First-principles data

According to DFT-LDA, BaSrIn₄O₈ (Pm) (remark: doubtful: it includes the strain energy of another functional's geometry) has a mixing energy relative to BaIn₂O₄ and SrIn₂O₄ in the P21/m structure of 7.197 meV per atom.